Computed values

Calculations on the (112) surface of LiCuZnTe2 (space group P-4m2) with DFT (r2SCAN) yield a surface energy of 0.36 J/m².
With DFT (r2SCAN), we obtain for a (110)-oriented surface of NbFe2 intermetallic (space group Fd-3m) a surface energy of 2.70 J/m².